{"compound": "NaSbSe3", "space_group": "C2/m", "method": "DFT-r2SCAN", "formation energy from the elements [eV/atom]": -0.49}